DFT results

- La6NSe3S2 (C2/m), neutral La vacancy (site 2 of 2), 36-atom cell, from the pure elements: DFT-HSE06 (remark: doubtful: it includes the strain energy of another functional's geometry) E_form 2.48 eV
- Ga3NiSc3Ge2 (10-10) surface (P-62m, hexagonal), film thickness 11.4 Å: DFT (LDA) electronic DOS in a window of about ±0.2 eV centered on the Fermi energy 0.351 states/eV per atom